First-principles data

Task: estimate the r2SCAN result for tetragonal spinel Cu$_2$GeO$_4$.
Answer: magnetic moment 0.00 μ_B/atom

Task: estimate the r2SCAN result for orthorhombic AuInP$_2$ (space group C222$_1$, orthorhombic).
Answer: ΔH$_f$ -0.17 eV per atom